Calculated properties

With PBE0-D3(BJ)//ωB97X-D3(BJ), we obtain for the gas-phase dissociative electron attachment e⁻ + GaMe2(nBu) → GaMe2 + nBu⁻ (remark: not checked against measurements) a thermochemical threshold energy at 0 K of 3.10 eV.
Calculations on dissociative electron attachment to gas-phase Pt(OH) giving Pt⁻ + OH with ωB97M-V//ωB97X-D3(BJ) (remark: not checked against measurements) yield a thermochemical threshold energy at 0 K of 1.19 eV.
With PBE0-D3(BJ)//ωB97X-D3(BJ), we obtain for the gas-phase dissociative ionization e⁻ + HfCp2Cl → HfCpCl⁺ + Cp + 2 e⁻ (remark: not checked against measurements) a thermochemical threshold energy at 0 K of 10.96 eV.
Calculations on the gas-phase dissociative ionization e⁻ + ScCl3(PH3) → ScCl2(PH3)⁺ + Cl + 2 e⁻ with ωB97M-V//ωB97X-D3(BJ) (remark: not checked against measurements) yield a thermochemical threshold energy at 0 K of 11.54 eV.
Calculations on the EI fragmentation W(OH)₃ + e⁻ → [OH]⁺ + W(OH)₂ + 2e⁻ (gas phase) with ωB97M-V//ωB97X-D3(BJ) (remark: not checked against measurements; a ground state's spin is unsure) yield a thermochemical threshold energy at 0 K of 17.06 eV.
With B2GP-PLYP-D3(BJ)//ωB97X-D3(BJ), we obtain for the polar dissociation of an isolated NiCl₂(OH₂) molecule to NiCl₂⁻ and H₂O⁺ by electron impact (remark: not checked against measurements) a thermochemical threshold energy at 0 K of 9.84 eV.
With r2SCAN-D4//ωB97X-D3(BJ), we obtain for the gas-phase DEA reaction GaH₃(C₂H₄) + e⁻ → GaH₂(C₂H₄) + H⁻ (remark: not checked against measurements) a thermochemical threshold energy at 0 K of 2.10 eV.
Calculations on the gas-phase dissociative electron attachment e⁻ + CrBr3 → CrBr2⁻ + Br with CCSD(T)//ωB97X-D3(BJ) (remark: not checked against measurements; some of this molecule's thresholds have a large triples correction) yield a thermochemical threshold energy at 0 K of -0.44 eV.
Calculations on the gas-phase dissociative ionization e⁻ + BCl(AsH3) → B(AsH3) + Cl⁺ + 2 e⁻ with r2SCAN-D4//ωB97X-D3(BJ) (remark: not checked against measurements; the neutral has a lower form) yield a thermochemical threshold energy at 0 K of 17.88 eV.
Calculations on the gas-phase dissociative ionization e⁻ + Mg(SH) → Mg + SH⁺ + 2 e⁻ with B2GP-PLYP-D3(BJ)//ωB97X-D3(BJ) (remark: not checked against measurements) yield a thermochemical threshold energy at 0 K of 12.30 eV.
Calculations on the gas-phase dissociative ionization e⁻ + Rh(iPr-amd) → Rh⁺ + iPr-amd + 2 e⁻ (iPr-amd: N,N'-diisopropylacetamidinato) with ωB97M-V//ωB97X-D3(BJ) (remark: not checked against measurements; a ground state's spin is unsure; spin-contaminated; an atom's spin-orbit lowering may be too small) yield a thermochemical threshold energy at 0 K of 10.26 eV.
Calculations on the reaction ZnFCl(g) + e⁻ → ZnF⁺(g) + Cl⁻(g) + e⁻ with CCSD(T)//ωB97X-D3(BJ) (remark: not checked against measurements) yield a thermochemical threshold energy at 0 K of 10.26 eV.
Calculations on the gas-phase dissociative ionization e⁻ + nHexNH2 → CH3CH2CH2CH2CH2CH2NH⁺ (rearranged) + H + 2 e⁻ (parent molecule: hexylamine) with ωB97M-V//ωB97X-D3(BJ) yield a thermochemical threshold energy at 0 K of 9.28 eV.
Calculations on the gas-phase dissociative electron attachment e⁻ + As(OEt)2 → As(OEt) + OEt⁻ with r2SCAN-D4//ωB97X-D3(BJ) (remark: not checked against measurements) yield a thermochemical threshold energy at 0 K of 1.35 eV.
Calculations on the gas-phase ion-pair formation e⁻ + Al(NMe2)3 → Al(NMe2)2⁺ + NMe2⁻ + e⁻ with r2SCAN-D4//ωB97X-D3(BJ) (remark: not checked against measurements) yield a thermochemical threshold energy at 0 K of 9.66 eV.
Calculations on the SiH₃CH₂CH₂SiH₂⁻ + H dissociation channel of electron attachment to an isolated (CH₂SiH₃)₂ molecule (parent molecule: 1,4-disilabutane) with CCSD(T)//ωB97X-D3(BJ) (remark: not checked against measurements) yield a thermochemical threshold energy at 0 K of 2.50 eV.
With PBE0-D3(BJ)//ωB97X-D3(BJ), we obtain for the gas-phase ion-pair formation e⁻ + AsMe2(SMe) → AsMe2⁺ + SMe⁻ + e⁻ (remark: not checked against measurements) a thermochemical threshold energy at 0 K of 8.76 eV.
Calculations on the gas-phase electron-impact dissociative ionization e + SiCl₂(NH₂)₂ → SiCl₂(NH₂)⁺ + NH₂ + 2e with r2SCAN-D4//ωB97X-D3(BJ) (remark: not checked against measurements) yield a thermochemical threshold energy at 0 K of 11.55 eV.
With B2GP-PLYP-D3(BJ)//ωB97X-D3(BJ), we obtain for the IrBr⁻ + Br dissociation channel of electron attachment to an isolated IrBr₂ molecule (remark: not checked against measurements; a ground state's spin is unsure) a thermochemical threshold energy at 0 K of 1.45 eV.
With r2SCAN-D4//ωB97X-D3(BJ), we obtain for the TiHF⁻ + F dissociation channel of electron attachment to an isolated TiHF₂ molecule (remark: not checked against measurements; a ground state's spin is unsure) a thermochemical threshold energy at 0 K of 5.81 eV.
Calculations on the gas-phase dissociative ionization e⁻ + InMe3(NMe3) → InMe2(NMe3)⁺ + CH3 + 2 e⁻ with ωB97M-V//ωB97X-D3(BJ) (remark: not checked against measurements) yield a thermochemical threshold energy at 0 K of 7.80 eV.
With r2SCAN-D4//ωB97X-D3(BJ), we obtain for the gas-phase dissociative ionization e⁻ + LaBr2(NH2) → LaBr(NH2)⁺ + Br + 2 e⁻ (remark: not checked against measurements) a thermochemical threshold energy at 0 K of 10.11 eV.
With ωB97M-V//ωB97X-D3(BJ), we obtain for the gas-phase electron-impact dissociative ionization e + Si(NCO)₄ → Si(NCO)₃⁺ + NCO + 2e (remark: not checked against measurements) a thermochemical threshold energy at 0 K of 12.47 eV.
Calculations on the RhHCl⁻ + Cl dissociation channel of electron attachment to an isolated RhHCl₂ molecule with PBE0-D3(BJ)//ωB97X-D3(BJ) (remark: not checked against measurements; a ground state's spin is unsure) yield a thermochemical threshold energy at 0 K of 0.86 eV.
Calculations on the EI fragmentation Ga(GeH₃)Cl₂ + e⁻ → [GeH₃]⁺ + GaCl₂ + 2e⁻ (gas phase) with B2GP-PLYP-D3(BJ)//ωB97X-D3(BJ) (remark: not checked against measurements) yield a thermochemical threshold energy at 0 K of 10.80 eV.
With CCSD(T)//ωB97X-D3(BJ), we obtain for the dissociative (e,2e) reaction of gas-phase ZrF₄ leading to neutral ZrF₃ and the F⁺ ion (remark: not checked against measurements) a thermochemical threshold energy at 0 K of 24.08 eV.
Calculations on the gas-phase dissociative ionization e⁻ + Zr(NHMe)(OMe)3 → Zr(OMe)3 + NHMe⁺ (rearranged) + 2 e⁻ with B2GP-PLYP-D3(BJ)//ωB97X-D3(BJ) (remark: not checked against measurements) yield a thermochemical threshold energy at 0 K of 9.86 eV.
Calculations on the gas-phase ion-pair formation e⁻ + GeCl3(StBu) → GeCl2(StBu)⁺ + Cl⁻ + e⁻ with r2SCAN-D4//ωB97X-D3(BJ) (remark: not checked against measurements) yield a thermochemical threshold energy at 0 K of 7.50 eV.
With PBE0-D3(BJ)//ωB97X-D3(BJ), we obtain for dissociative electron capture by LaCl₂(NCO) in the gas phase giving LaCl₂ + NCO⁻ (remark: not checked against measurements) a thermochemical threshold energy at 0 K of 1.75 eV.
With r2SCAN-D4//ωB97X-D3(BJ), we obtain for the gas-phase dissociative electron attachment e⁻ + SiH2(SiMe3) → SiH2 + SiMe3⁻ (remark: not checked against measurements) a thermochemical threshold energy at 0 K of 2.07 eV.
Calculations on the gas-phase DEA reaction GaHF₂ + e⁻ → GaHF + F⁻ with B2GP-PLYP-D3(BJ)//ωB97X-D3(BJ) (remark: not checked against measurements) yield a thermochemical threshold energy at 0 K of 2.11 eV.
With r2SCAN-D4//ωB97X-D3(BJ), we obtain for the IrCl₄⁻ + O dissociation channel of electron attachment to an isolated IrOCl₄ molecule (remark: not checked against measurements) a thermochemical threshold energy at 0 K of -0.84 eV.